h-BN [P63/mmc], C on B's site next to C on B's site, at the measured lattice, charge +1, spin 1/2, about C2v symmetry, nucleus: N with 1 C at 1.39 Å and 2 B at 1.47 to 1.48 Å, 1.39 Å from the atom with the most spin, mean of 2 alike by r2SCAN on HSE06 geometries (remark: in a test radical the isotropic part was over 25% off the all-electron value) → isotropic ¹⁴N hyperfine coupling a -2.12 MHz, axial ¹⁴N hyperfine coupling b (A∥ = a + 2b) 1.63 MHz
(0001) GaN capped with HfO2, N atom (bonded to 1 O at 1.48 Å and 3 Ga at 1.95 to 1.99 Å; 0.0 Å from the defect's centre; 0.9 Å into the GaN from the interface at the N face (000-1) of GaN) at an N dangling bond (backed by three Ga) (charge +1; 0.9 Å into the GaN from the interface at the N face (000-1) of GaN) in a stack by PBEsol ΔSCF on HSE06 geometries (remark: atoms' shifts narrowly missed their lab check; one small model of the interface; the defect has rebonded away from its first site) → core-level N 1s binding-energy shift (relative to the mean line inside the GaN without the defect) 1.62 eV, initial-state part of the N 1s shift (relative to the mean line inside the GaN without the defect) 1.55 eV, final-state (screening) part of the N 1s shift (relative to the mean line inside the GaN without the defect) 0.07 eV
N2H4 adsorbed on Ru(0001) precovered with 11.8 F per nm², 1.02 nm² cell by optB88-vdW//rev-vdW-DF2 (remark: the same calculation in rev-vdW-DF2 missed its lab check on clean surfaces) → adsorption energy (negative if bound) -3.03 eV, change in adsorption energy from the clean surface (positive if weaker) -1.35 eV
bare wurtzite ZnO(10-10), ordered monolayer of the carboxylic acid C13H23F3O2 (R-COOH → RCOO* + H*, R = 12,12,12-trifluorododecyl, H* on a surface anion), 2.98 molecules per nm², 1 per cell by optB88-vdW on rev-vdW-DF2 geometries (remark: not checked against measurements) → reaction energy per molecule (from the uncoated surface and the gas, negative if favourable) -3.78 eV
amorphous HfO2 with 6.7 OH/nm², band of the bend of OH bonded to two Hf (the highest in wavenumber of 4 such; one mode per cell) at the reacting site after the step O-H* + MoO2Cl2 → O-MoO2Cl* + HCl, 1.2 nm² per periodic cell by r2SCAN+rVV10 (remark: such values missed their lab check in r2SCAN+rVV10; one small patch, and a learned potential made the glass; the product may have lower forms) → harmonic wavenumber 905 cm-1, harmonic wavenumber with D in place of H 671 cm-1
hexagonal GaN [#186], Ni interstitial at a threading edge dislocation, Burgers vector 1/3⟨11-20⟩, line along [0001], glide plane (1-100), core structure: 8 ring, one defect per 10.4 Å of line by dielectric-dependent r2SCAN hybrid on r2SCAN geometries (remark: the same calculation in r2SCAN missed its lab check in Si; the clean core has a lower form, which was corrected for; the core shifts or is rebuilt, so it depends on the defects' spacing) → binding energy to the dislocation (positive if they attract, charge +1) 4.64 eV
a-Ga2O3, Ga atom (neighbours O at 1.82, 1.87, 1.97 and 1.98 Å; nearest metal Ga at 2.67 Å; 3.84 Å from the defect) at an O vacancy (charge +1; the missing O was bonded to 3 Ga; nearest metals Ga at 1.9 Å, Ga at 2.2 Å, Ga at 3.1 Å, Ga at 3.1 Å and Ga at 3.2 Å) by HSE06 on r2SCAN geometries (remark: not checked against measurements; a learned potential made the glass; this method's Ga and In couplings were 30 to 70% too small in two measured radicals; the isotropic part lacks core polarization; this form is never the stable one in HSE06) → isotropic ⁶⁹Ga hyperfine coupling 758 MHz, principal ⁶⁹Ga hyperfine value (smallest in size) 724 MHz, principal ⁶⁹Ga hyperfine value (middle in size) 725 MHz, principal ⁶⁹Ga hyperfine value (largest in size) 826 MHz
sandwich of non-crystalline SiO2 between TiN(001) slabs (oxygen content raised by 1.7 atoms per nm²), added O atom (bonded to 6 Ti at 2.15 to 2.27 Å; 4.2 Å into the electrode from the electrode's outer plane) at O on N's site (4.2 Å into the electrode from the electrode's outer plane) in a stack by LAK ΔSCF on r2SCAN geometries (remark: atoms' shifts narrowly missed their lab check; one small model of the interface) → core-level O 1s binding energy (from the Fermi level, calibrated to one measured line) 531.54 eV
Zn/MgO(100) (single adatom, bare surface) by transition-state theory on rev-vdW-DF2 (remark: the same calculation in r2SCAN+rVV10 missed its lab check on barriers; the prefactor is assumed, and may be tenfold off; only a scale, as the barrier is under 3 kT) → rate per path of hopping in the easiest direction (25 °C) 4.7e+12 s⁻¹, rate per path of hopping in the easiest direction (100 °C) 6.3e+12 s⁻¹, rate per path of hopping in the easiest direction (250 °C) 9.3e+12 s⁻¹, rate per path of hopping in the easiest direction (400 °C) 1.2e+13 s⁻¹
W, W-vacancy-assisted migration of W-site Mn, path: the lowest for long-range travel by DFT-r2SCAN → migration barrier 1.94 eV
pristine Ir(111), band of the bend of CH bonded to two C and Co (mixed with the C-C stretch of CH bonded to two C and Co; the 4th highest in wavenumber of 6 such; 2 modes per cell) at the reacting site after the step CoCp(CO)2 → Co(C5H5)(CO)* + CO*, 1.0 nm² per periodic cell by r2SCAN+rVV10 (remark: such values missed their lab check in r2SCAN+rVV10; the product may have lower forms) → harmonic wavenumber of the band's lowest mode 1016 cm-1, harmonic wavenumber of the band's highest mode 1022 cm-1
the reaction Ti(N(CH3)2)2Cl2* → Ti(N(CH3)2)Cl2* + N(CH3)2* on Si/Ti-terminated C54-TiSi2(131) (axes a < b < c) by rev-vdW-DF2 (remark: this method missed its lab check; it probably has a faster way to split) → activation barrier from the adsorbed reactant 0.45 eV, energy of the transition state relative to the gas-phase reactant -2.84 eV
the aqueous cleavage of the Ti-N bond of Ti(NH2)3-NHTi(NH2)3 (a cluster model of a nitrogen-rich nitride of Ti) by H3PO4, 3 further explicit waters, etchant at 1 mol/L, a path on which the metal first binds the new group by ωB97M-V/C-PCM//B3LYP-D4 (remark: this method missed its lab check; includes the metal's uptake of water; the metal may hold too few waters; forms with a further bridge, which can be much lower, were left out) → Gibbs energy of the reactant complex relative to the separated reactants (25 °C) -414.5 kJ/mol, Gibbs energy of the first transition state relative to the separated reactants (Ti-O forms, 25 °C) -413.3 kJ/mol, Gibbs energy of the intermediate relative to the separated reactants (with the bond whole and a new group other than water on the metal, 25 °C) -485.5 kJ/mol, Gibbs energy of the second transition state relative to the separated reactants (Ti-O forms and Ti-N breaks, 25 °C) -437.5 kJ/mol
Ca and Si co-doped wurtzite AlN (16.7% and 16.7% of cation sites, respectively), (0001) layer under equibiaxial strain of +1%, one Al32Ca8Si8N48 special quasi-random cell, domain-wall-free polarity inversion through the h-BN-like layered structure by r2SCAN+rVV10 → volume per cation site (at the transition state) 20.59 Å³, c/a ratio (at the transition state) 1.434, calculated band gap (at the transition state) 2.99 eV
cubic Y2O3 [#206], complex of an Al substitutional on Y and a H interstitial defect, charge +1, on the Y site with 6 O at 2.25 to 2.33 Å, atom: O with 1 H at 0.99 Å, 3 Y at 2.34 to 2.46 Å, 1 Al at 2.79 Å and 1 O at 2.79 Å, 1.0 Å from the defect by PBEsol ΔSCF on r2SCAN geometries (remark: such values missed their lab check) → core-level O 1s binding-energy shift (relative to the perfect crystal) 1.95 eV
HfSiO4 (amorphous), reaction Si-O + CH3OH → Si-OCH3 + H-O of one molecule with one Si-O bond, for one 1.62 Å Si–O bond chosen for a low-energy transition state, attacked Si bonded to 4 O, leaving O bonded to 1 Si and 2 Hf at 93° and 171° to that bond by r2SCAN+rVV10 (remark: not checked against measurements; a learned potential made the glass; other bonds change too; the search is unsure in glasses with a metal) → energy of the molecule beside the bond before it reacts (relative to the free gas and the empty glass) -0.76 eV
rutile TiO2, Ru substitutional on Ti, charge +3, spin 1/2, about Cs symmetry, nucleus: Ti with 6 O at 1.84 to 2.11 Å, 3.09 Å from the atom with the most spin, mean of 2 alike by DD-PBE0 on HSE06 geometries (remark: hardly checked against measurements for such a metal) → isotropic ⁴⁷Ti hyperfine coupling a -9.99 MHz, axial ⁴⁷Ti hyperfine coupling b (A∥ = a + 2b) -1.82 MHz
the reaction HCO* → CO* + H* on Al/Cu-terminated θ-CuAl2(101) by rev-vdW-DF2 (remark: not checked against measurements; the surface itself rearranges) → reaction energy (each species adsorbed separately) 0.29 eV
amorphous multicomponent oxide with In, Ga and Zn cations in a mole ratio of 2:1:3, Zn atom (bonded to 4 O at 1.92 to 2.09 Å), pristine, quenched model 7 by DFT-r2SCAN (remark: such values missed their lab check; a learned potential made the glass) → quadrupole coupling C_Q of ⁶⁷Zn 38.0 MHz, field-gradient asymmetry η 0.40
cubic ordered Ga0.25Al0.75P [#215], Cu substitutional on Ga, chemically ordered alloy by r2SCAN with HSE06 band edges (remark: this method missed its lab check) → highest stable charge 1 e, lowest stable charge -2 e
a-SiO2 with a surface fluorine concentration of 4.1 at./nm², etch step (*O)3SiF + FNO(g) → (*O)2SiF2 + *ONO (FNO breaking the Si-O back bond), attack on the 1.64 Å bond of the Si with pre-reaction bonds to F (1.56 Å) and O (1.61, 1.62, 1.64 Å), in a cell of 1.45 nm² by HSE06-D3(BJ)//r2SCAN+rVV10 with a CCSD(T) cluster correction (remark: not checked against measurements; one patch of a glass that a learned potential made; one site of one small amorphous model; the surface is metastable, as it has a lower form) → adsorption energy before reaction (negative if bound) -0.27 eV, reaction energy (from the separated reactants to the product) -1.31 eV
tetragonal Ti2N [#136], vacancy-mediated migration of Pd, substituting for Ti, as a complex with a vacant Ti site by PBEsol on r2SCAN geometries (remark: not checked against measurements) → solute-vacancy binding energy (positive if they attract) 0.56 eV
AlH(CH3)2* → AlH(CH3)* + CH3* on the (110) face of NiAl, Al/Ni-terminated, with 2.4 acac nm⁻² preadsorbed, 1.64 nm² cell, acac: acetylacetonate by RPBE//rev-vdW-DF2 → reverse activation barrier from the separately adsorbed products 0.64 eV, energy of the transition state relative to the gas-phase reactant 0.16 eV
zinc-blende Si0.5Ge0.5, complex of a C substitutional on Si and a H interstitial defect, ordered compound, not a random alloy, M_tot(q = +1) = 0 μB, M_tot(q = 0) = 1 μB by HISS (remark: the same atoms are lower as another defect; such values missed their lab check) → emission width at 0 K (electron capture at charge +1) 0.09 eV
alpha-Al2O3, Ta substitutional on Al, charge q = 0, 2S = 2, n_def = 1×10²⁰ cm⁻³, direction-averaged by HSE06 (partly with r2SCAN force constants) + T-matrix and Boltzmann transport (remark: the same calculation in r2SCAN missed its lab check; leaves out scattering by the defect's spin or reorientation; may not be converged in the phonon mesh; the force constants are rough) → lattice thermal conductivity at 300 K (with only the defect's mass change) 26.7 W/(m K), lattice thermal conductivity at 300 K (with only the defect's force-constant change) 30.4 W/(m K)
gallium zinc oxide (amorphous, 1 Ga per 2 Zn), O atom (bonded to 1 Ga and 2 Zn; 3.05 Å from the defect) at an O vacancy holding one H (charge +1; as H on metal; the missing O was bonded to 1 Ga and 2 Zn; nearest metals Ga at 1.8 Å, Zn at 1.9 Å, Zn at 2.6 Å, Zn at 3.4 Å and Ga at 3.4 Å) by HSE06 on r2SCAN geometries (remark: such values missed their lab check; a learned potential made the glass) → quadrupole coupling C_Q of ¹⁷O -4.29 MHz
Ag atom dissolved interstitially in amorphous GeSe2, q = -1, average of the lowest-energy sites of the cells by DFT-r2SCAN (remark: this method missed its lab check; a learned potential made the glass; the guest binds to a flaw of the glass in some cells) → distance from Ag to its nearest atom 2.57 Å
Cl-passivated Ge(001)-(2×1), neutral S atom on Ge's site, in-plane supercell area 1.28 nm² by r2SCAN+rVV10 (remark: this method missed its lab check) → segregation energy from the ninth atomic layer to the second atomic layer (negative if favourable) -0.56 eV, segregation energy from the ninth atomic layer to the fourth atomic layer (under a dimer row) (negative if favourable) -0.07 eV, segregation energy from the ninth atomic layer to the sixth atomic layer (negative if favourable) -0.02 eV, segregation energy from the ninth atomic layer to the top atomic layer, with that site's Cl gone to the gas as ½ Cl2 (negative if favourable) 0.13 eV
protolytic elimination of HCl from MoClF3 + HF to form MoF4 in the gas phase by PBE0-D3(BJ)//ωB97X-D3(BJ) (remark: the same calculation in ωB97M-V missed its lab check on transition metals' reaction enthalpies) → reaction enthalpy at 298 K 20.5 kJ/mol
(110) surface of RuAl with 1.0 terrace F per nm², etch step *RuF3 + *F → RuF4(g) (the Ru is an adatom, and takes F from the terrace), 1.00 nm² slab cell by r2SCAN+rVV10 (remark: not checked against measurements; a higher saddle may lie on the way; its electronic state is in doubt; r2SCAN+rVV10's magnetism here may be an artefact; the open-shell product is less sure) → overall barrier (largest rise from any state to a later one, desorption included) 5.69 eV
pseudomorphic Al0.25Ga0.75N on GaN(0001), Ga atom (bonded to 3 N at 1.97 to 2.08 Å and 1 Ga at 2.67 Å; 1.8 Å from the defect's centre; 0.9 Å into the GaN from the interface at the Ga face (0001) of GaN) at an N vacancy (charge -1; 1.6 Å into the GaN from the interface at the Ga face (0001) of GaN) in a stack by HSE06 ΔSCF (remark: atoms' shifts narrowly missed their lab check; one small model of the interface; the alloy is an ordered stand-in) → core-level Ga 2p binding-energy shift (relative to the mean line inside the GaN without the defect) -0.79 eV
W_Ti-doped cubic SrTiO3 (Pm-3m) at 6.25% Ti-site occupancy (1.0×10^21 cm^-3), neutral dopants arranged periodically, cell fixed to the undoped r2SCAN cell by DFT-r2SCAN (remark: not checked against measurements) → mean linear lattice strain if the cell were freed 0.179 %, linear lattice strain per dopant density 1.71 Å³, calculated change in the band gap from the dopants' lattice strain alone -0.012 eV